Computed values

Formula  Case  Theory  Remark  Total electron-impact ionization cross section at 70 eV [Å²]  Total electron-impact ionization cross section at 100 eV [Å²]  Total electron-impact ionization cross section at 200 eV [Å²]  Total electron-impact ionization cross section at 500 eV [Å²]  Total electron-impact ionization cross section at 1000 eV [Å²]
gaseous WH2F2  name: difluorodihydridotungsten  binary-encounter-Bethe (BEB) theory on Hartree-Fock orbitals with an ωB97M-V threshold  not checked against measurements; Hartree-Fock's electronic state may differ from DFT's; a ground state's spin is unsure  6.86  7.02  6.06  3.83  2.40
gaseous WF2Cl  name: chlorodifluorotungsten  binary-encounter-Bethe (BEB) theory on Hartree-Fock orbitals with an ωB97M-V threshold  not checked against measurements; Hartree-Fock's electronic state may differ from DFT's  8.85  8.97  7.61  4.74  2.95
gaseous GeH3(NMe2)  name: (dimethylamino)germane  binary-encounter-Bethe (BEB) theory on Hartree-Fock orbitals with an ωB97M-V threshold  not checked against measurements  12.3  11.8  9.19  5.30  3.19
gaseous PtCl(CO)2  name: dicarbonylchloroplatinum  binary-encounter-Bethe (BEB) theory on Hartree-Fock orbitals with an ωB97M-V threshold  not checked against measurements; Hartree-Fock's electronic state may differ from DFT's  13.1  13.1  10.9  6.69  4.13
gaseous WH2F3  name: trifluorodihydridotungsten  binary-encounter-Bethe (BEB) theory on Hartree-Fock orbitals with an ωB97M-V threshold  not checked against measurements; Hartree-Fock's electronic state may differ from DFT's  7.12  7.51  6.74  4.39  2.78
gaseous SiI(OMe)3  name: iodotrimethoxysilane  binary-encounter-Bethe (BEB) theory on Hartree-Fock orbitals with an ωB97M-V threshold  not checked against measurements  19.6  19.2  15.4  9.12  5.55
gaseous BCl(OH)  name: chloro(hydroxo)boron  binary-encounter-Bethe (BEB) theory on Hartree-Fock orbitals with an ωB97M-V threshold  not checked against measurements  6.53  6.41  5.14  3.05  1.85
gaseous ReO(NH2)  name: amidooxorhenium  binary-encounter-Bethe (BEB) theory on Hartree-Fock orbitals with an ωB97M-V threshold  not checked against measurements; Hartree-Fock's electronic state may differ from DFT's  8.87  8.77  7.19  4.36  2.68
gaseous BCl(OMe)  name: chloro(methoxo)boron  binary-encounter-Bethe (BEB) theory on Hartree-Fock orbitals with an ωB97M-V threshold  not checked against measurements  8.86  8.72  7.01  4.15  2.52
gaseous SbO  name: antimony monoxide  binary-encounter-Bethe (BEB) theory on Hartree-Fock orbitals with an ωB97M-V threshold  not checked against measurements  5.61  5.31  4.08  2.35  1.41
gaseous ZnCl2(PMe3)  name: dichloro(trimethylphosphine)zinc  binary-encounter-Bethe (BEB) theory on Hartree-Fock orbitals with an ωB97M-V threshold  not checked against measurements  20.4  19.8  15.8  9.42  5.79
gaseous YO(OH)  name: hydroxooxoyttrium  binary-encounter-Bethe (BEB) theory on Hartree-Fock orbitals with an ωB97M-V threshold  not checked against measurements; Hartree-Fock's electronic state may differ from DFT's  9.01  8.91  7.32  4.42  2.71
gaseous AsFCl  name: chlorofluoroarsenic  binary-encounter-Bethe (BEB) theory on Hartree-Fock orbitals with an ωB97M-V threshold  not checked against measurements  7.22  7.06  5.66  3.36  2.04
gaseous Ge(OAc)2  name: bis(acetato)germanium  binary-encounter-Bethe (BEB) theory on Hartree-Fock orbitals with an ωB97M-V threshold  not checked against measurements  15.9  16.1  13.5  8.26  5.09
gaseous Hf(vinyl)(OMe)3  name: trimethoxo(vinyl)hafnium  binary-encounter-Bethe (BEB) theory on Hartree-Fock orbitals with an ωB97M-V threshold  not checked against measurements; Hartree-Fock's electronic state may differ from DFT's  21.3  21.1  17.3  10.4  6.38
gaseous GeI4  name: germanium tetraiodide  binary-encounter-Bethe (BEB) theory on Hartree-Fock orbitals with an ωB97M-V threshold  not checked against measurements  23.1  21.0  15.1  8.20  4.82